Q: What does LAK on r2SCAN geometries give for the O atom (of those within 4 Å) whose 1s level changes most at an O vacancy holding one H (charge +1) in amorphous InGaZnO4 (a-InGaZnO4) (remark: such values missed their lab check; a learned potential made the glass; some sites aren't minima in HSE06; some sites include a lasting rearrangement of the glass)?
A: The average absolute ¹⁷O quadrupole coupling constant C_Q for 48 sites is 3.36 MHz, the lowest absolute value of C_Q(¹⁷O) across 48 sites is 0.96 MHz, the maximum magnitude of the ¹⁷O quadrupolar coupling constant C_Q over 48 sites is 6.51 MHz, the variability (1 SD) in the magnitude of the ¹⁷O QCC (C_Q) across 48 sites is 1.42 MHz, the average absolute ¹⁷O quadrupole coupling constant C_Q for the 3 sites where O is bonded to 1 Ga and 2 Zn is 3.94 MHz and the average absolute ¹⁷O quadrupole coupling constant C_Q for the 3 sites where O is bonded to 2 In and 1 Ga is 5.19 MHz.